## 4H-SiC, Cl-on-C substitution, C(h) site, total magnetization 1 μ_B (q = 0) and 0 μ_B (q = -1)
HSE06 results
remark: such energies were too low in their lab check
vertical photoionization energy for electron emission from charge state -1: 0.88 eV
vertical emission energy for radiative capture of a hole by the defect in charge state -1: 2.26 eV

## OH⁻-induced splitting of SiH₃-GeH₃ (SiGe model cluster) at its Si–Ge bond under aqueous conditions, 3 extra explicit H2O, [etchant] = 1 M, associative pathway
ωB97M-V/C-PCM//B3LYP-D4 results
remark: this method missed its lab check; no saddle was found, so a constrained structure stands in for it; in ωB97M-V/SMD it lies below a neighboring minimum, so is no barrier from that side
Gibbs free energy of TS2 (Si–Ge bond cleavage) relative to the separated reactants at 25 °C: 14.3 kJ mol⁻¹